At the DFT-LDA level, Sb(Se) (site 1 of 4) in monoclinic TaW₃S₄Se₄ (space group Cm, No. 8) (x_Sb = 25%) shows a density of states within about 0.4 eV of the Fermi level of 0.257 states/eV per atom. According to vdW-DF-cx, the (001) face of monoclinic CoNi₅ (space group P2/m, No. 10) (slab thickness = 12.0 Å) has a work function of 5.02 eV. According to DFT (PBEsol), the (010) face of monoclinic HfW₃C₄ (space group C2/m, No. 12) (slab thickness = 7.8 Å) has a density of states within about 0.2 eV of the Fermi level of 0.490 states/eV per atom. According to DFT (PBEsol), orthorhombic Eu₂Zn₄Si₃Ge (space group Amm2, No. 38) has a net magnetic moment of 1.38 μB/atom. According to DFT (PBEsol), Al(V) in monoclinic HfVO₄ (space group C2/m, No. 12) (1 in every 6 substituted) has a calculated gap between filled and empty levels of 0.000 eV. At the HISS level, the (010) face of monoclinic SbGaS₂Te (space group Cc, No. 9) (slab thickness = 18.6 Å) shows an electron affinity of 4.20 eV. At the DFT (PBEsol) level, Co3Ni (space group I4/mmm) shows an elastic constant C12 of 193.3 GPa, an elastic constant C13 of 190.5 GPa, an elastic constant C33 of 340.5 GPa, an elastic constant C44 of 175.7 GPa, a largest spin moment on one atom of 1.688 μB and a Poisson's ratio (Hill average) of 0.284. According to DFT (r2SCAN), tetragonal Ta₂Mn (space group I4/mmm, No. 139) has a lattice constant a of 3.090 Å and a lattice constant c of 9.739 Å. According to hybrid DFT (HSE06), the (101̄1) face of rhombohedral Cu₇Al₆ (space group R3̄m, No. 166) (slab thickness = 12.4 Å) has a density of states within about 0.2 eV of the Fermi level of 0.216 states/eV per atom. At the hybrid DFT (HSE06) level, the (001) face of monoclinic Fe₂Pd₅ (space group C2/c, No. 15) (slab thickness = 3.5 Å) (remark: doubtful: the result may have an error that comes from the set-up or the analysis) shows a largest spin moment on one atom of 3.552 μB. At the DFT (PBEsol) level, the (101̄0) face of hexagonal Mg₅Cu (space group P6̄2m, No. 189) (slab thickness = 13.8 Å) shows a work function of 3.45 eV. According to HSE12s, Ag(Ru) (site 3 of 3) in monoclinic MgY₆Ru₅ (space group C2/m, No. 12) (1 in every 10 substituted) has a density of states within about 0.4 eV of the Fermi level of 0.435 states/eV per atom. At the hybrid DFT (HSE06) level, a film with its surfaces parallel to the (010) planes of YPt₂In (thickness ≈ 9 Å, indices referred to the ordered cell, Cd substituted for the outermost In) shows a calculated band gap of 0.00 eV. At the DFT (r2SCAN) level, the (101) surface of Zr4RuRh (space group P4/mmm) (12.5 Å film) shows a surface energy of 2.04 J/m2. At the hybrid DFT (HSE06) level, a (100) film of LaPtRhGe2 (about 8 Å thick (on the ordered crystal's own axes), with Ru for the outermost Pt) shows a calculated band gap of 0.00 eV. According to hybrid DFT (HSE06), monoclinic LaTeO₄F (space group C2/m, No. 12) has a lattice constant a of 9.858 Å, a lattice constant b of 7.670 Å and a lattice constant c of 7.266 Å. At the GAM level, Tl substituting for In in Ir3InB (space group R-3m) (1 in 7) shows a density of states within about 0.4 eV of the Fermi level of 0.432 states/eV per atom. According to DFT-LDA, O(F) (site 1 of 6) in triclinic PdAgF₆ (space group P1̄, No. 2) (1 in every 36 substituted) (remark: doubtful: it includes the strain energy of another functional's geometry) has a substitution energy of 1.86 eV. At the DFT (PBEsol) level, Cl(S) in cubic CrS₂ (space group Pa3̄, No. 205) (x_Cl = 12.5%) shows a density of states within about 0.4 eV of the Fermi level of 0.443 states/eV per atom, a spin polarisation near the Fermi level of -24.85 %, a net spin moment of the cell of 8.716 μB and a largest spin moment on one atom of 2.270 μB. According to DFT (r2SCAN), the (112̄0) face of trigonal Ru₂BiO₆ (space group P3̄1m, No. 162) (slab thickness = 7.8 Å) has a mean distance to the nearest neighbour of 1.932 Å, a distance between the film's outermost nuclei of 6.973 Å and a shortest distance between two atoms of 1.768 Å. At the DFT (PBEsol) level, the (101̄0) face of hexagonal Sc₂ZnAl₃ (space group P6₃/mmc, No. 194) (slab thickness = 4.6 Å) (remark: doubtful) shows a density of states within about 0.2 eV of the Fermi level of 0.981 states/eV per atom. According to LC-ωPBE, Se(Br) (site 1 of 2) in orthorhombic Cs₄AuBr₃ (space group Cmmm, No. 65) (1 in every 12 substituted) has a net spin moment of the cell of 1 μB. At the r2SCAN+rVV10 level, tetragonal Cs₂AuMnBr₆ (space group I4/mmm, No. 139) shows a net magnetic moment of 0.40 μB/atom. According to hybrid DFT (HSE06), neutral v(Cl) in rhombohedral NaGeCl₃ (space group R3c, No. 161) (30 atoms/cell) has a calculated widest gap near the Fermi level of 2.253 eV, a calculated gap between filled and empty levels of 1.997 eV, a net spin moment of the cell of 1 μB and a largest spin moment on one atom of 0.360 μB. At the SevenNet-0 (machine-learned potential) level, the (0001) surface of Mg3Pd4Al2 (space group P-3m1) (8.4 Å film) shows a surface energy of 0.75 J/m2. At the r2SCAN+rVV10 level, tetragonal SnTiO₃ shows a shear modulus (Hill average) of 45.10 GPa, a Young's modulus (Hill average) of 114.9 GPa, an elastic constant C11 of 207.2 GPa and an elastic constant C12 of 94.95 GPa. At the DFT (r2SCAN) level, Zn(Ta) in D022 TaAl₃ (1 in every 9 substituted) shows a substitution energy of 2.50 eV. At the SOGGA level, the (101̄1) face of rhombohedral CaSn₂Bi₂ (space group R3̄m, No. 166) (slab thickness = 3.9 Å) shows a calculated band gap of 0.00 eV. According to DFT-LDA, Cd(Si) in CdI2-type SiS₂ (1 in every 9 substituted) (remark: doubtful: it includes the strain energy of another functional's geometry) has a substitution energy of 2.86 eV. According to WC, RbNa2Au3BiSb (space group R3m) has a calculated band gap of 0.00 eV. At the DFT (PBEsol) level, cubic TiNb₂Mo (space group Fm3̄m, No. 225) shows a density of states within about 0.4 eV of the Fermi level of 1.349 states/eV per atom. According to DFT (r2SCAN), Zn(Al) (3-fold site) in π-Mg₃FeAl₉Si₅ (1 in every 18 substituted) has a lattice constant a of 6.590 Å, a lattice constant c of 7.837 Å, a mean distance from the doped site to its 3 nearest neighbours of 2.507 Å and a change in volume per atom of 0.061 %.